Computed values

Q: What does PBEsol on HSE06 geometries give for carbon on the nitrogen site neighboring carbon on the nitrogen site (CN–CN) in 2H-AlN (charge +3, spin 1/2, about Cs symmetry, nucleus: Al with 3 N at 1.85 Å and 1 C at 2.24 Å, 3.15 Å from the atom with the most spin, mean of 2 alike)?
A: The quadrupole coupling eQVzz/h of ²⁷Al is 19.1 MHz and the net spin on the atom (in its Voronoi cell) is 0.022 electrons.